Crystal, Case, Functional, Remark, Result
interstitial carbon at the coincidence boundary between Al3Sc(111) and the Ta-terminated (0001) surface of WC-type TaN, "one solute per 0.87 nm² of interface, lattice-matched at 1:4 surface cells with a 0° twist, mismatch strain of -1.6% and -1.6% taken up by TaN", DFT-r2SCAN, "not checked against measurements; an idealized interface, with no sites tried inside the TaN; a lower, rearranged form isn't counted; the host has moments that may be an artifact; the conductor would break within itself first", "free-surface segregation energy from an interstitial site in bulk Al3Sc (negative if bound), solute on the Al3Sc fracture surface -0.65 eV"
O_i at the Al3Sc(111)/TiN(111) CSL interface (Ti-terminated TiN), "one solute per 0.87 nm² of interface, lattice-matched at 1:4 surface cells with a 0° twist, mismatch strain of -3.4% and -3.4% taken up by TiN", DFT-r2SCAN, "not checked against measurements; an idealized interface, with no sites tried inside the TiN; the conductor would break within itself first", "free-surface segregation energy (interstitial, bulk Al3Sc reference, solute on the TiN fracture face, negative = binding) -2.45 eV"